Calculated properties

crystal, symmetry, system, functional, remark, result, measured
Sc₉Hf₂Zr, Immm, -0.75% uniaxial strain along [010], GGA-PBEsol, -, calculated bandgap energy 0.00 eV, -
InAsS, P2₁/m, "+2.4% uniaxial strain along [100], other dimensions held", r²SCAN, -, mean distance to the closest neighbouring atom 2.540 angstrom; shortest S–neighbor distance in the first coordination shell 2.553 angstrom; longest S–X distance (X = first-shell neighbor) 3.065 angstrom, -
YHS₂, Pmn2₁, -, optB88-vdW, -, heat of formation -1.53 eV atom⁻¹, -
MgCd₂S₂Te, P3m1, -, HISS, without LO-TO splitting, highest-frequency Γ mode without LO–TO splitting 316 cm-1, -
GaAl₂BSb₄, P3m1, -, r²SCAN, -, heat of formation 0.03 eV atom⁻¹, -
Zr2AuZn, I4/mmm, -, HSE, -, V/N 19.0 Å3/atom, -
Zn₂PBr, P-4m2, -, PET-OMAD-S (machine-learned potential), -, compression modulus 49 GPa, -
SrCO3, R3m, -, optB88-vdW, doubtful: it includes the strain energy of another functional's geometry, heat of formation -2.58 eV atom⁻¹, SrCO3 (Pnma): formation enthalpy -1218.4 kJ/mol (298 K)